First-principles data

When FePd6Ni2 [Fmmm] is calculated with BEEF-vdW, the DOS near E$_{F}$ (about ±0.2 eV) is 0.851 states/eV per atom, the spin polarisation of the electronic states near the Fermi level is -60.60 % and the largest atomic spin magnetic moment is 3.164 μB.
We ran HSE12s on NaUO$_{4}$ [R-3m] (under biaxial strain of +1.2% in the (0001) plane) and found that its DOS near E$_{F}$ (about ±0.2 eV) is 0.168 states/eV per atom, its strain energy E$_{s}$ is 3.477 meV per atom and its mean in-plane normal stress in the tension-positive convention is 3.471 GPa.
We ran r2SCAN on Sn5Si3Ge2 [Cm] and found that its DOS near E$_{F}$ (about ±0.2 eV) is 0.035 states/eV per atom.
When TiSnPtSe$_{6}$ [P3m1] (-1% uniaxial strain parallel to [1-100]) is calculated with r2SCAN+rVV10, the DOS near E$_{F}$ (about ±0.2 eV) is 0.135 states/eV per atom.
When PdCoIn$_{4}$ [P4/mmm] is calculated with LDA, the DOS near E$_{F}$ (about ±0.2 eV) is 0.632 states/eV per atom.
When Mg$_{4}$IrNiIn$_{2}$ [P-6m2] (using the Mg$_{4}$IrPtIn$_{2}$ cell parameters) is calculated with optB88-vdW, the DOS near E$_{F}$ (about ±0.2 eV) is 0.559 states/eV per atom.
When Cu2Ag6In [Immm] is calculated with SOGGA11, the DOS near E$_{F}$ (about ±0.2 eV) is 0.325 states/eV per atom.
We ran r2SCAN on La$_{3}$InO [Pm-3m] (using the Gd$_{3}$InO cell parameters) and found that its DOS near E$_{F}$ (about ±0.2 eV) is 0.530 states/eV per atom.